ordered InSe$_{0.5}$S$_{0.5}$ in Pmn2$_{1}$, (1 0 0) face, 6.1 Å thin film by PBE -> E$_{surf}$ 0.49 J m⁻²